First-principles data

crystal  functional  remark  computed gate dielectric bandgap [eV]
amorphous Ba2Ga2O5 on GaN  dielectric-dependent PBE0  a learned potential made the glass  5.118
a-Hf<sub>0.7</sub>Ta<sub>0.3</sub>O<sub>2.15</sub> deposited on 1L-MoSe<sub>2</sub>  dielectric-dependent PBE0  a learned potential made the glass; this method failed its lab check  5.763